First-principles data

Q: What does transition-state theory on r²SCAN+rVV10 give for bis(ethylcyclopentadienyl)ruthenium adsorbed on a full inhibitor layer of CF3COOH (bound by CF3COOH + OH* → C2O2F3* + H2O; 3.4 per nm²), less one molecule per cell, on amorphous SiO2 with 4.1 OH per nm² (1.45 nm² cell) (remark: not checked against measurements; one patch of a glass that a learned potential made; the slab has a lower form; with estimated vibrations)?
A: The Arrhenius activation energy Ea,des for desorption of the intact molecule, T = 250 °C is 0.73 eV, the log10 of the frequency factor for molecular desorption in s⁻¹ at 250 °C is 18.2, the decadic logarithm of the molecular desorption rate constant in s⁻¹ at 150 °C is 9.5, the decadic logarithm of the molecular desorption rate constant in s⁻¹ at 250 °C is 11.2 and the decadic logarithm of the molecular desorption rate constant in s⁻¹ at 350 °C is 12.3.